First-principles data

Within transition-state theory on ωB97M(2)//PBE0-D3(BJ), the gas-phase reaction AlF3 + H2O → AlF2(OH) + HF (remark: not checked against measurements; the saddle lies below the separated products; the barrier from the reactants' complex may be much higher) is found to have a log10 of the rate per molecule in s⁻¹ under 100 Pa of the co-reactant (200 °C) of 1.9, a log10 of the rate per molecule in s⁻¹ under 100 Pa of the co-reactant (300 °C) of 2.3 and a log10 of the rate per molecule in s⁻¹ under 100 Pa of the co-reactant (400 °C) of 2.5.
An Y-on-Sc substitution in ScAl7N8 in Cm (an ordered alloy) was studied in HSE06, where its distance from the Y atom to its nearest neighbour, N (charge +1) equals 2.13 Å and its displacement of the Y atom from the lattice site (charge +1) equals 0.14 Å.
Within a collision-limit estimate on ωB97M(2)//PBE0-D3(BJ), the gas-phase reaction BMe3(NH2Me) → BMe3 + MeNH2 (remark: not checked against measurements; at the collision or kT/h limit) is found to have a log10 of an upper bound on the high-pressure rate constant in s⁻¹ (400 °C) of 13.1.
Within r2SCAN+rVV10//rev-vdW-DF2, AlHI* on Al-terminated Al3Ti(110) (remark: the same calculation in rev-vdW-DF2 missed its lab check) is found to have a formation energy (against Al(s) and HI(g)) of -2.03 eV.
the reaction of surface-bound C6H6 with one oxygen adatom to yield an adsorbed CCHCHCHCHCH ring and adsorbed OH on the (111) face of iridium was studied in RPBE//rev-vdW-DF2, where its activation barrier from the separately adsorbed reactants equals 1.89 eV.
Within scalar-relativistic r2SCAN, an isolated pair of neutral Rb and Cs atoms (lowest electronic state found, positive if the Cs end is positive) is found to have a dipole moment (3.75 Å apart) of 1.32 D.
AlHBr2_ads → AlBr2_ads + H_ads on aluminum-terminated Al3Ta(110) was studied in rev-vdW-DF2 (remark: this method puts whole depositions too far uphill), where its reaction energy (each species adsorbed separately) equals 0.68 eV.
The reaction [C2H2N3]* + Ru(tmm)(CO)3 → [C2H2N3]Ru(tmm)(CO)2* + CO (Ru(tmm)(CO)3 = tricarbonyl(trimethylenemethane)ruthenium) at a full inhibitor layer of 1,2,4-triazole (bound by triazole → C2H2N3* + ½ H2; 5.6 per nm²) on pristine TiN(100) (1.78 nm² cell, gas at 10 Pa) was studied in transition-state theory on r2SCAN+rVV10 (remark: not checked against measurements; its electronic state is in doubt; with estimated vibrations), where its Arrhenius activation energy of the reaction from the adsorbed state (250 °C) equals 1.23 eV, its log10 of the prefactor of the reaction from the adsorbed state in s⁻¹ (250 °C) equals 11.3, its log10 of the rate constant of the reaction from the adsorbed state in s⁻¹ (250 °C) equals -0.6, its log10 of the reverse rate constant in s⁻¹ (250 °C) equals 7.9 and its log10 of the reaction probability per collision (250 °C) equals -12.9.
the Ti + Cu system (two neutral atoms in free space) (lowest electronic state found, spin-unrestricted) was studied in scalar-relativistic r2SCAN, where its expectation value of S² (0.5 Å apart) equals 0.76, its expectation value of S² (0.6 Å apart) equals 3.77, its expectation value of S² (0.7 Å apart) equals 3.77, its expectation value of S² (0.8 Å apart) equals 3.77, its expectation value of S² (0.9 Å apart) equals 3.77 and its expectation value of S² (1 Å apart) equals 3.77.
Within HSE06 (relaxed in HSE06), O interstitial defect in amorphous InGaZnO4 (at a site where it rests at charge 0 as a peroxide ion, with O bonded to Ga at 1.94 Å, Ga at 2.32 Å, and O bonded to Ga at 1.89 Å, Zn at 2.27 Å, Zn at 2.36 Å) (remark: a learned potential made the glass; not checked against measurements, and a related check on crystals missed; one site in one model) is found to have an effective correlation energy U of -1.09 eV.
a substrate-free film with 6 layers of cations cut parallel to (001) from a theta-phase Al2O3 crystal (C2/m) (indexed on a 11.8 × 2.9 × 5.6 Å cell, 2×1 cell, with 3 HF taken up on each face per 34 Å² cell) was studied in r2SCAN+rVV10 (remark: not checked against measurements; some molecules are loosely bound and turn easily; sensitive to the arrangement of H), where its magnitude of the difference between its faces' vacuum levels equals 0.01 eV and its change in ionisation energy from the bare film (from the bulk band edge, mean of both faces) equals 0.36 eV.
The etch step (*Si)SiH(OH)2 + H2O(g) → *SiH + SiH(OH)3(g) (H2O breaking the last Si-Si back bond) on Si(111) with one H on each top Si atom (1.15 nm² cell) was studied in r2SCAN+rVV10, where its Si-O distance at the transition state (a bond that the reaction forms) equals 1.82 Å, its Si-H distance at the transition state (a bond that the reaction forms) equals 2.29 Å, its O-H distance at the transition state (a bond that the reaction breaks) equals 1.00 Å, its Si-Si distance at the transition state (a bond that the reaction breaks) equals 3.00 Å and its lower bound on the transition state's imaginary frequency equals 193 cm-1.
the reaction of adsorbed H2O with adsorbed O to give 2 adsorbed OH on Cu(111) was studied in optB88-vdW//rev-vdW-DF2 (remark: the same calculation in rev-vdW-DF2 missed its lab check; a lower minimum lies just before the saddle; the top lies below the separated reactants or products), where its activation barrier from the separately adsorbed reactants equals -0.06 eV.
Within r2SCAN, BaTiO3 in P4mm (tetragonal perovskite structure, in shear on (010) along [001], other stresses relaxed) (remark: in r2SCAN the structure is unstable, or nearly so, even before it's strained) is found to have a strain energy (at 1.4% shear strain) of -1.3 meV/atom, a strain energy (at 1.92% shear strain) of -0.8 meV/atom, a strain energy (at 2.4% shear strain) of -0.1 meV/atom, a strain energy (at 3.5% shear strain) of 2.0 meV/atom, a strain energy (at 7% shear strain) of 15.1 meV/atom and a strain energy (at 10.5% shear strain) of 36.4 meV/atom.
Hf0.5Zr0.5O2 (polar orthorhombic Pca2₁) doped with Fe on 18.8% of the cation sublattice and charge-balanced by vacancies on 4.69% of O sites (stress-free, one quasi-random Hf13Zr13Fe6O61 cell, uniform polarization reversal with oxygen crossing the cation planes, through Pbcm) was studied in r2SCAN (remark: the same calculation in r2SCAN+rVV10 missed its lab check; an electronic state is unsure; real films switch at far lower fields), where its intrinsic coercive field from the path's steepest slope (forward) equals 14.1 MV/cm and its intrinsic coercive field from the path's steepest slope (backward) equals 13.0 MV/cm.
monoclinic HfO2 of space group P21/c doped with La at a 12.5% cation-site fraction and F at a 6.25% anion-site fraction (stress-free, one quasi-random Hf28La4O60F4 cell) was studied in r2SCAN (remark: not checked against measurements), where its shortest edge of the pseudocubic cell equals 5.224 Å, its middle edge of the pseudocubic cell equals 5.227 Å and its longest edge of the pseudocubic cell equals 5.389 Å.
Within DD-PBE0 on HSE06 geometries, a defect pair of a Fe-on-Ga substitution and a H interstitial defect in beta-Ga2O3 (charge +1, spin 5/2, on the Ga site with 6 O at a mean 2.00 Å, about Cs symmetry, nucleus: Fe with 6 O at 1.92 to 2.16 Å, part of the defect and with the most spin) is found to have a net spin on the atom (in its Voronoi cell) of 4.307 electrons.
Within HSE06-D3(BJ)//r2SCAN+rVV10, the reaction SiH3* → SiH3(g) (desorption of a radical) at a surface Si atom at a step's edge on otherwise H-covered 4H-SiC(000-1) with bilayer steps (a neighbouring Si bears H, 2.62 nm² cell) (remark: not checked against measurements) is found to have a desorption energy of 3.35 eV.
Within PBEsol on r2SCAN+rVV10 geometries, a free-standing (011) film of 8 cation layers cut from monoclinic (P21/c) ZrO2 (with 1 × (O replaced by NH) on each face per 38 Å² cell) (remark: not checked against measurements; sensitive to the arrangement of H) is found to have a magnitude of the difference between its faces' vacuum levels of 0.00 eV.
the ligand substitution [Zn(CH2N5)(H2O)5]⁺ + CH2N5⁻ → [Zn(CH2N5)2(H2O)4] + H2O in aqueous solution (ligand, in any protonation state: 5-aminotetrazolate) was studied in ωB97M-V/SMD//B3LYP-D4 with no outer waters (remark: this method missed its lab check; the method's mean absolute error on like measurements is 8.1 log units), where its log10 of the binding constant at 25 °C equals 4.6 and its standard Gibbs energy of reaction at 25 °C equals -26.2 kJ/mol.
gaseous Ag(C2H4) (name: (ethylene)silver) was studied in ωB97M-V//ωB97X-D3(BJ), where its change in the cation's energy on relaxing from the neutral's geometry equals -0.35 eV and its change in the anion's energy on relaxing from the neutral's geometry (the anion is in loosely held pieces) equals -0.51 eV.
Within HSE06, wurtzite-type AlN with chromium substituted on 4.17% of the cation sites (stress-free, one quasi-random Al46Cr2N48 cell, single domain) (remark: the same calculation in r2SCAN+rVV10 missed its lab check) is found to have a piezoelectric constant d33 of 6.3 pm/V, a piezoelectric constant d31 of -2.5 pm/V, a piezoelectric constant d15 of -2.3 pm/V and a piezoelectric constant d33,f of a clamped film (along c) of 4.65 pm/V.
the gas-phase dissociation SbCl2(SMe)⁺ → SbCl2 + SMe⁺ was studied in ωB97M-V//ωB97X-D3(BJ) (remark: not checked against measurements), where its dissociation energy at 0 K equals 2.69 eV.
Within DD-PBE0 on r2SCAN+rVV10 geometries, rutile TiO2 with 1 Ti replaced by Zr in a supercell of 8 formula units ((110) film clamped to the lattice of MoO2, space group Cm) (remark: not checked against measurements; for one orientation of the dopants) is found to have a calculated band gap of 3.50 eV.